amorphous InGaZnO4 of low density (4.75 g/cm³), In atom (bonded to 4 O; 2.50 Å from the defect) at interstitial H (charge -1; as H on metal; nearest metals Zn at 1.6 Å, In at 2.5 Å, Zn at 2.7 Å, Zn at 3.0 Å and In at 3.1 Å) by LAK on r2SCAN geometries (remark: such values missed their lab check, which had only other elements; a learned potential made the glass; usually not the lowest form at this charge; includes a lasting rearrangement of the glass) → quadrupole coupling C_Q of ¹¹⁵In -349 MHz